DFT results

Zn2Bi2O7 [C2/m]; r2SCAN; ρ: 6.845 g/cm^3; avg. NN distance r_NN: 1.995 angstrom; unit-cell edge length a: 7.024 angstrom; lattice constant b: 8.724 angstrom; unit cell dimension c: 5.393 angstrom; conventional-cell β: 104.1 °
CaBAsO5 [P3121]; r2SCAN; ρ: 3.693 g/cm^3; avg. NN distance r_NN: 1.653 angstrom; unit-cell edge length a: 6.820 angstrom; unit cell dimension c: 6.893 angstrom; mean As-site bond distance (CN = 4): 1.696 angstrom; vs lab value: CaBAsO5 (hexagonal): density = 3.7 g/cm³